Within r²SCAN, a regular Si-Si bond with added 2 H near the interface of SiO2 on Si(001) (model 2) (at a depth of 1.9 Å in the Si from interface 1) (remark: one site in one model; shallow levels aren't counted; the defect moves or rebonds away from this site) is found to have a stable defect charge state q from VBM to CBM of Si of 0.00 e.